Computed values

## 6.25 cat.% La-doped tetragonal HfO₂ (P42/nmc) with 1.56% compensating plus 1.56% uncompensated vacancies on the O sites, zero stress, one Hf₃₀La₂O₆₂ special quasirandom structure (SQS)
HSE06 results
remark: not checked against measurements; the tetragonal cell is distorted, and is tetragonal only on average
orientationally averaged ε∞: 4.54

## calcium-doped tetragonal HfO₂ (space group P42/nmc) with Ca on 6.25% of its cation sites and compensating vacancies on 3.12% of its O sites, epitaxially strained to the (111) plane of the polar phase at 0% biaxial strain, in its own lowest-energy orientation, single Hf₃₀Ca₂O₆₂ SQS
r2SCAN results
remark: not checked against measurements; the tetragonal cell is distorted, and is tetragonal only on average
orientationally averaged ε∞: 4.60

## Pca2₁ HfO₂ with 9.38% Mg on cation sites, compensated by vacancies on 4.69% of O sites, zero stress, one Hf₂₉Mg₃O₆₁ special quasirandom structure (SQS)
r2SCAN results
remark: not checked against measurements
orientationally averaged ε∞: 4.51

## polar orthorhombic (Pca21) Hf0.5Zr0.5O2 with Lu on 6.25% of the cation sites and compensating vacancies on 1.56% of the O sites, stress-free, one quasi-random Hf15Zr15Lu2O63 cell
r2SCAN results
remark: not checked against measurements
orientationally averaged ε∞: 4.80

## calcium-doped tetragonal HfO₂ (space group P42/nmc) with Ca on 3.12% of its cation sites and compensating vacancies on 1.56% of its O sites, epitaxially strained to the (111) plane of the polar phase at -1% biaxial strain, in its own lowest-energy orientation, single Hf₃₁CaO₆₃ SQS
LDA results
remark: not checked against measurements; the tetragonal cell is distorted, and is tetragonal only on average
orientationally averaged ε∞: 5.12

## polar orthorhombic (Pca21) ZrO2 with Lu on 12.5% of the cation sites and Nb on 12.5% of the cation sites, stress-free, one quasi-random Zr24Lu4Nb4O64 cell
LDA results
remark: not checked against measurements
orientationally averaged ε∞: 5.62

## samarium-doped tetragonal ZrO₂ (space group P42/nmc) with Sm on 18.8% of its cation sites and compensating vacancies on 4.69% of its O sites, zero stress, one Zr₂₆Sm₆O₆₁ special quasirandom structure (SQS)
r²SCAN+rVV10 results
remark: not checked against measurements; the tetragonal cell is distorted, and is tetragonal only on average; the cell is held, and may deform if free; nearer to cubic than to tetragonal
orientationally averaged ε∞: 4.92

## zinc-doped tetragonal Hf₀.₅Zr₀.₅O₂ (space group P42/nmc) with Zn on 3.12% of its cation sites and compensating vacancies on 1.56% of its O sites, epitaxially strained to the (111) plane of the polar phase at -2% biaxial strain, in its own lowest-energy orientation, single Zr₁₆Hf₁₅ZnO₆₃ SQS
r2SCAN results
remark: not checked against measurements; the tetragonal cell is distorted, and is tetragonal only on average
orientationally averaged ε∞: 4.77

## strontium-doped tetragonal HfO₂ (space group P42/nmc) with Sr on 6.25% of its cation sites and compensating vacancies on 3.12% of its O sites, zero stress, one Hf₃₀Sr₂O₆₂ special quasirandom structure (SQS)
PBEsol results
remark: not checked against measurements; the tetragonal cell is distorted, and is tetragonal only on average
orientationally averaged ε∞: 5.03

## Pca2₁ Hf₀.₅Zr₀.₅O₂ with 12.5% Al on cation sites, compensated by vacancies on 3.12% of O sites, (001) film, equibiaxial strain 0%, one SQS realization, cell contents Hf₁₄Zr₁₄Al₄O₆₂
PBEsol results
remark: not checked against measurements; the polar phase is strongly distorted; a more distorted form of the stress-free polar phase is lower
orientationally averaged ε∞: 5.10

## P21/c HfO₂ co-doped with 12.5% Y and 6.25% Ti on the cation sublattice, charge-compensated by vacancies on 3.12% of O sites, zero stress, one Hf₂₆Y₄Ti₂O₆₂ special quasirandom structure (SQS)
r2SCAN results
remark: not checked against measurements
orientationally averaged ε∞: 4.50

## tetragonal (P42/nmc) Hf0.5Zr0.5O2 with Gd on 6.25% of the cation sites and compensating vacancies on 1.56% of the O sites, clamped to the polar phase's (111) plane at +1% biaxial strain, in its own lowest orientation, one quasi-random Hf15Zr15Gd2O63 cell
r2SCAN results
remark: not checked against measurements; the tetragonal cell is distorted, and is tetragonal only on average
orientationally averaged ε∞: 4.80

## P21/c HfO₂ with 6.25% of the cations replaced by Lu, charge-balanced by O vacancies at 1.56% site concentration, zero stress, one Hf₃₀Lu₂O₆₃ special quasirandom structure (SQS)
r²SCAN+rVV10 results
remark: not checked against measurements
orientationally averaged ε∞: 4.52

## P42/nmc tetragonal HfO₂:(Sc,F), Sc on 12.5% of cation sites, F on 6.25% of anion sites, zero stress, one Hf₂₈Sc₄O₆₀F₄ special quasirandom structure (SQS)
HSE06 results
remark: not checked against measurements; the tetragonal cell is distorted, and is tetragonal only on average
orientationally averaged ε∞: 4.27

## P21/c Hf₀.₅Zr₀.₅O₂ with 9.38% of the cations replaced by Ca, charge-balanced by O vacancies at 4.69% site concentration, zero stress, one Zr₁₅Hf₁₄Ca₃O₆₁ special quasirandom structure (SQS)
PBEsol results
remark: not checked against measurements
orientationally averaged ε∞: 4.90

## monoclinic (P21/c) ZrO2 with Ba on 3.12% of the cation sites and Nb on 6.25% of the cation sites, stress-free, one quasi-random Zr29Nb2BaO64 cell
r2SCAN results
remark: not checked against measurements
orientationally averaged ε∞: 4.96

## scandium-doped tetragonal HfO₂ (space group P42/nmc) with Sc on 6.25% of its cation sites and compensating vacancies on 1.56% of its O sites, zero stress, one Hf₃₀Sc₂O₆₃ special quasirandom structure (SQS)
HSE06 results
remark: not checked against measurements
orientationally averaged ε∞: 4.43

## polar o-HfO₂ with 6.25% of the cations replaced by Sn, zero stress, one Hf₃₀Sn₂O₆₄ special quasirandom structure (SQS)
r2SCAN results
remark: not checked against measurements
orientationally averaged ε∞: 4.70

## polar o-HfO₂ co-doped on the cation sublattice with Sc (6.25%) and W (3.12%), zero stress, one Hf₂₉Sc₂WO₆₄ special quasirandom structure (SQS)
r2SCAN results
remark: not checked against measurements
orientationally averaged ε∞: 4.78

## tetragonal (P42/nmc) Hf0.5Zr0.5O2 with Ga on 6.25% of the cation sites and compensating vacancies on 1.56% of the O sites, clamped to the polar phase's (111) plane at -3% biaxial strain, in its own lowest orientation, one quasi-random Hf15Zr15Ga2O63 cell
r²SCAN+rVV10 results
remark: not checked against measurements; the tetragonal cell is distorted, and is tetragonal only on average
orientationally averaged ε∞: 4.74

## P21/c monoclinic ZrO₂ with cation-site Gd (12.5%) and anion-site F (6.25%), zero stress, one Zr₂₈Gd₄O₆₀F₄ special quasirandom structure (SQS)
r2SCAN results
remark: not checked against measurements
orientationally averaged ε∞: 4.62

## polar o-HfO₂ co-doped on the cation sublattice with Al (6.25%) and V (6.25%), zero stress, one Hf₂₈Al₂V₂O₆₄ special quasirandom structure (SQS)
PBEsol results
remark: not checked against measurements
orientationally averaged ε∞: 5.30

## tetragonal (P42/nmc) HfO2 with Ca on 6.25% of the cation sites and compensating vacancies on 3.12% of the O sites, stress-free, one quasi-random Hf30Ca2O62 cell
PBEsol results
remark: not checked against measurements; the tetragonal cell is distorted, and is tetragonal only on average
orientationally averaged ε∞: 5.02

## tetragonal (P42/nmc) HfO2 with La on 6.25% of the cation sites and compensating vacancies on 1.56% of the O sites, clamped to the polar phase's (111) plane at +1% biaxial strain, in its own lowest orientation, one quasi-random Hf30La2O63 cell
r2SCAN results
remark: not checked against measurements; the tetragonal cell is distorted, and is tetragonal only on average
orientationally averaged ε∞: 4.67

## polar o-ZrO₂ co-doped on the cation sublattice with Y (12.5%) and Nb (12.5%), zero stress, one Zr₂₄Y₄Nb₄O₆₄ special quasirandom structure (SQS)
HSE06 results
remark: not checked against measurements
orientationally averaged ε∞: 4.71

## monoclinic (P21/c) ZrO2 with La on 3.12% of the cation sites and F on 1.56% of the anion sites, stress-free, one quasi-random Zr31LaO63F cell
r2SCAN results
remark: not checked against measurements
orientationally averaged ε∞: 4.80

## tetragonal (P42/nmc) ZrO2 with Mn on 9.38% of the cation sites and compensating vacancies on 4.69% of the O sites, stress-free, one quasi-random Zr29Mn3O61 cell
HSE06 results
remark: not checked against measurements; an electronic state is unsure
orientationally averaged ε∞: 4.64

## monoclinic (P21/c) Hf0.25Zr0.75O2 with Sc on 6.25% of the cation sites and compensating vacancies on 1.56% of the O sites, stress-free, one quasi-random Zr23Hf7Sc2O63 cell
r²SCAN+rVV10 results
remark: not checked against measurements
orientationally averaged ε∞: 4.77

## polar o-Hf₀.₅Zr₀.₅O₂ co-doped on the cation sublattice with Sc (12.5%) and Ta (12.5%), zero stress, one Hf₁₂Zr₁₂Sc₄Ta₄O₆₄ special quasirandom structure (SQS)
PBEsol results
remark: not checked against measurements
orientationally averaged ε∞: 5.43

## aluminum-doped tetragonal Hf₀.₅Zr₀.₅O₂ (space group P42/nmc) with Al on 6.25% of its cation sites and compensating vacancies on 1.56% of its O sites, epitaxially strained to the (001) plane of the polar phase at -2% biaxial strain, in its own lowest-energy orientation, single Hf₁₅Zr₁₅Al₂O₆₃ SQS
LDA results
remark: not checked against measurements
orientationally averaged ε∞: 5.29

## polar orthorhombic (Pca21) ZrO2 with Al on 6.25% of the cation sites and F on 3.12% of the anion sites, stress-free, one quasi-random Zr30Al2O62F2 cell
r²SCAN+rVV10 results
remark: not checked against measurements
orientationally averaged ε∞: 4.88

## Ba/W co-doped tetragonal ZrO₂ (P42/nmc) with 6.25% Ba and 6.25% W on the cation sites, zero stress, one Zr₂₈Ba₂W₂O₆₄ special quasirandom structure (SQS)
r2SCAN results
remark: not checked against measurements; the tetragonal cell is distorted, and is tetragonal only on average
orientationally averaged ε∞: 5.05